crystal  symmetry  system  functional  remark  formation energy [eV]
Nb₆Mo₅Ge  C2/m, #12  neutral point defect Ge_Mo (site 2 of 3), 24-atom cell, μi = μi(pure element)  DFT-PBEsol  -  -0.1
Ti2Nb2CN3  P4mm  neutral C-on-N antisite (site 3 of 3), 32-atom cell, from the pure elements  hybrid DFT (HSE06)  doubtful: it includes the strain energy of another functional's geometry  0.6
Ti₄WGe₃  C2/c, #15  neutral point defect Va_Ge (next to 2 Ge and 8 Ti), 32-atom cell, μi = μi(pure element)  PET-OMAD-S (machine-learned potential)  -  2.9
NaTaN₂  I4̄2d, #122  neutral point defect Va_N, 32-atom cell, μi = μi(pure element)  MACE-MPA-0 (machine-learned potential)  -  3.3